First-principles data

ferroelectric orthorhombic hafnia, Y-for-Hf substitution, charge 0, spin 1/2, about C1 symmetry, nucleus: Y with 7 O at 2.15 to 2.43 Å, part of the defect, 4.67 Å from the atom with the most spin by HSE06 (remark: a lower, rearranged state exists; the defect's images may have set the spin's place; the electron may be partly the host's own; the isotropic part lacks core polarization) => ⁸⁹Y isotropic hyperfine coupling constant -2.65 MHz, anisotropic ⁸⁹Y hyperfine parameter b (A∥ = a + 2b) -1.65 MHz
RuAl [Pm-3m], randomly placed interstitial B atoms, 2.8 per 100 lattice sites by r2SCAN on PBEsol geometries => DOS at E$_F$ 0.69 states/(eV atom)
gallium nitride (GaN), defect pair of a Mn-for-Ga substitution and a N vacancy defect, charge +1, spin 2, about Cs symmetry, nucleus: Ga with 4 N at 1.94 to 1.98 Å, 3.25 Å from the atom with the most spin by r2SCAN on HSE06 geometries => C$_Q$(⁶⁹Ga) 10.2 MHz, Voronoi spin population of the atom 0.010 electrons
Mo substituting for Ni at the Σ9 (221)[1-10] symmetric tilt grain boundary in CsCl-type NiAl, substituting on the most compressed Ni site, one solute atom per 0.74 nm² by r2SCAN (remark: not checked against measurements) => energy change on moving the solute from a substitutional site in bulk NiAl to the segregation site 0.67 eV
4H-SiC(0001), with one H on each top Si atom, etch step (*C)3Si• + COF2(g) → (*C)3SiF + COF(g) (the dangling bond taking F from COF2), 0.98 nm² cell by RPBE//r2SCAN+rVV10 (remark: r2SCAN+rVV10 missed its lab check on barriers; on the hexagonally stacked one of this polytype's two terraces; semilocal DFT tends to lower or remove radicals' barriers) => activation energy from the adsorbed state 0.90 eV, relative TS energy (separated reactants = 0) 0.96 eV, transition-state energy relative to the adsorbed products 2.07 eV, overall energy barrier (largest increase from any state to a subsequent one, including desorption) 0.96 eV
the reaction Al(N(CH3)2)3* → Al(N(CH3)2)2* + N(CH3)2* on Al-terminated Ni2Al3(10-11) by optB88-vdW//rev-vdW-DF2 (remark: the same calculation in rev-vdW-DF2 missed its lab check) => activation barrier relative to the adsorbed reactant 0.94 eV, E$_{TS}$ − E(gas-phase reactant) -2.33 eV
α-cristobalite SiO$_2$(101) terminated by 4.9 non-geminal single silanol groups per nm², reaction O-H* + Ni(iPr-amd)2 → O-Ni(iPr-amd)* + HiPr-amd (first ligand exchange; iPr-amd = N,N'-diisopropylacetamidinato), 1.63 nm² surface cell by r2SCAN+rVV10 (remark: the saddle covers only part of the step) => difference in zero-point energy between the transition state and the adsorbed state -0.08 eV, ZPE correction to the apparent activation barrier, measured from the separated reactants -0.04 eV
baddeleyite (zirconium dioxide), defect pair of a Mg-for-Zr substitution and an Y-for-Zr substitution, charge 0, spin 1/2, about C1 symmetry, nucleus: Zr with 7 O at 2.11 to 2.28 Å, 3.12 Å from the atom with the most spin by PBEsol on HSE06 geometries (remark: the isotropic part lacks core polarization) => axial hyperfine parameter b of ⁹¹Zr (defined by A∥ = a + 2b) -0.43 MHz
bare GaAs (110) substrate, C atom (in C4H10Ga; bonded to 2 H, C and Ga; one of 2 alike) of reacted GaEt3 (split into C4H10Ga (on As) and C2H5 (on Ga)), at a coverage of 0.74/nm² by HSE06 ΔSCF on r2SCAN+rVV10 geometries (remark: not checked against measurements; other products may be lower) => C 1s BE shift from C bonded to 2 H, C and Ga in gaseous GaEt3 -0.68 eV
F-modified Si(100) (13.5 F nm⁻² added to the bare p(2×2) buckled-dimer reconstruction), one impact of a neutral 25 eV H atom, normal incidence, impact parameter 0.72 Å to F (1.0 Å above the top) and 1.81 Å to Si (0.2 Å below the top), slab at 0 K by r2SCAN molecular dynamics (remark: not checked against measurements; the slab is thin for this impact; one trajectory, not a mean) => kinetic energy of the transmitted H 20.88 eV, share of its energy that the transmitted H keeps 83.5 %, exit angle of the transmitted H (from the normal) 49 degrees, scattering angle of the transmitted H (from its incident direction) 49 degrees
bare TiN (100) substrate, C atom (in C2H5Zn; bonded to 3 H and C) of the adsorbed product of the step ZnEt2 → ZnEt* + Et*, at a coverage of 0.86/nm² by r2SCAN ΔSCF on r2SCAN+rVV10 geometries (remark: its lab check passed, but had no case like this; the product may have lower forms) => C 1s core-level binding energy relative to E$_F$ (calibrated against one experimental peak) 285.44 eV
reaction Ir(cod)(Cp)* → Ir(Cp)* + cod* on Ir(111) precovered with 5.6 CO per nm², 1.61 nm² cell, cod: 1,5-cyclooctadiene by harmonic transition-state theory on RPBE//rev-vdW-DF2 (remark: the barrier may be too high, as the path starts above the reactants' lowest state; DFT didn't follow the whole path; may be too fast, as any rise to the separated fragments isn't counted) => log10 of the reactive sticking probability at 300 °C, assuming no blocking by the layer -39.3
sulfur vacancy with added NH near the interface of amorphous HfO$_2$ on monolayer WS$_2$, distance to interface 1 = 1.5 Å, in 1L-WS$_2$ by r2SCAN+rVV10 (remark: one site in one model; the passivant doesn't stay bonded at the defect; includes a wider rearrangement of the stack; not checked against measurements) => free-radical NH binding energy (positive for binding), total charge 0 unchanged 6.91 eV, binding energy (positive if bound) relative to a free NH radical (Fermi level at the VBM of monolayer WS2) 7.12 eV, binding energy (positive if bound) relative to a free NH radical (Fermi level at mid-gap of monolayer WS2) 6.91 eV, binding energy (positive if bound) relative to a free NH radical (Fermi level at the CBM of monolayer WS2) 6.54 eV
germanium (Ge), defect pair of a substitutional C atom and a substitutional P atom, μ$_{tot}$(q = +1) = 0 μB, μ$_{tot}$(q = 0) = 1 μB by r2SCAN (remark: a lower electronic state was found; the pair isn't bound at some charges; from an extrapolated curve; such values missed their lab check) => reorganisation energy λ for q = 0, starting at the q = +1 equilibrium geometry 0.46 eV
α-Al2O3 [R-3c], Sc on Al's site, charge -1, 1 unpaired electron by HSE06 (partly with r2SCAN force constants) + T-matrix (remark: not checked against measurements; the defect's scattering is probably a little low; a charged defect's resonance can depend on the cell's size; leaves out scattering by the defect's spin or reorientation) => lowest frequency of resonant phonon scattering, identified from phase shifts, sharp or broad 5.7 THz
rutile tin dioxide, defect pair of a Ta-for-Sn substitution and a Zn-for-Sn substitution, charge 0, spin 1/2, about Cs symmetry, nucleus: O with 2 Sn at 2.14 to 2.17 Å and 1 Zn at 2.27 Å, with the most spin by r2SCAN on HSE06 geometries => e²qQ/h for ¹⁷O -11.4 MHz, Voronoi spin population of the atom 0.796 electrons
tetragonal hafnium silicate (HfSiO$_4$) [I4$_1$/amd], Mn-for-Hf substitution, μ$_{tot}$(q = +2) = 5 μB, μ$_{tot}$(q = +1) = 4 μB by HISS (remark: the spin is unsure; such values missed their lab check) => vertical PL energy, conduction band electron captured by the defect at q = +2 5.56 eV, vertical photoionization energy for hole emission from charge state +2 2.65 eV
bare Al(111) slab, C atom (in C2H6Al; bonded to 3 H and Al; one of 2 alike) of the adsorbed product of the step AlMe3 → AlMe2* + Me*, at a coverage of 0.91/nm² by RPBE ΔSCF on r2SCAN+rVV10 geometries (remark: not checked against measurements; the product may have lower forms) => ΔBE(C 1s) vs. C bonded to 3 H and Al in AlMe3(g) (adsorbate-free surface work function added) -2.10 eV
amorphous oxide of In and Zn in the atomic ratio 1:2, Zn atom (bonded to 4 O; 3.68 Å from the defect) at an O vacancy (charge 0; the missing O was bonded to 1 In and 3 Zn; nearest metals Zn at 1.5 Å, Zn at 1.7 Å, Zn at 1.8 Å, In at 2.8 Å and In at 2.9 Å) by r2SCAN (remark: such values missed their lab check; a learned potential made the glass) => ⁶⁷Zn quadrupole coupling constant (C_Q) 14.5 MHz, EFG tensor asymmetry 0.48
heavily magnesium-doped BAs (F-43m, 1.1×10²¹ dopant atoms/cm³ on 3.12% of the boron sites), neutral dopants in a periodic supercell, undoped r2SCAN lattice parameters, without SOC by HSE06 on r2SCAN geometries (remark: this method missed its lab check) => computed doped-minus-undoped band gap difference using the host-like band edges -0.219 eV
hexagonal tantalum disilicide (TaSi$_2$) [P6$_2$22], diffusion of interstitial Cl, along the fastest diffusion direction, in the (001) plane by r2SCAN + harmonic transition-state theory (remark: not checked against measurements; one saddle of the network is mostly a move of host atoms, with an assumed prefactor; most of the impurity would be trapped at vacancies, so a measured diffusivity would be lower) => log₁₀ D (D in m²/s) at 100 °C -17.2, log₁₀ D (D in m²/s) at 400 °C -12.6, log₁₀ D (D in m²/s) at 800 °C -10.5, effective activation energy of diffusivity, −k$_B$ d(ln D)/d(1/T), at 400 °C 0.76 eV, log10 D$_0$ (D$_0$ in m²/s, T = 400 °C) -6.9
amorphous In-Ga-Zn-O (In:Ga:Zn = 1:1:2), Ga atom (bonded to 4 O; 3.58 Å from the defect) at interstitial H (charge -1; as H on metal; nearest metals Ga at 1.7 Å, Zn at 2.2 Å, In at 2.2 Å, Zn at 2.8 Å and In at 3.1 Å) by r2SCAN (remark: such values missed their lab check; a learned potential made the glass; usually not the lowest form at this charge) => nuclear quadrupole coupling constant C_Q of ⁷¹Ga 16.4 MHz, EFG tensor asymmetry 0.76
three-Ga-backed N dangling-bond trap near SiO$_2$ on polar-face GaN, 0.9 Å into the GaN from interface 2, the N face, (000-1), of GaN against SiO2, total charge 0, reaction: N-H + H′2 → N-H′ + HH′ by HSE06 + transition-state theory with a kT/h prefactor (remark: one path at one site in one model; an end point may not be fully relaxed; not checked against measurements) => log10 k$_f$ (k$_f$ in s⁻¹, ZPE-corrected) at 125 °C -18.6, log10 k$_f$ (k$_f$ in s⁻¹, ZPE-corrected) at 400 °C -5.5, zero-point-corrected log10 of the reverse reaction rate in s⁻¹ at 125 °C -18.6, zero-point-corrected log10 of the reverse reaction rate in s⁻¹ at 400 °C -5.5
a Ga vacancy near the interface of pseudomorphic In0.5Ga0.5As on InP(001), 8.1 Å into the In0.5Ga0.5As from interface 1, at a site bonded to 4 As by HSE06 (remark: one site in one model; one charge is only metastable; the defect moves or rebonds away from this site; not converged with the cell's size; this method missed its lab check; includes rebonding) => configuration-coordinate difference ΔQ between the +1 and -3 charge states 23.3 amu^½ Å